Calculated properties

rhombohedral BiAlO3 (R3c), Hf substituting for Bi, 12.5% Hf by DFT-r2SCAN → calculated widest gap near the Fermi level 3.414 eV, calculated gap between filled and empty levels 0.000 eV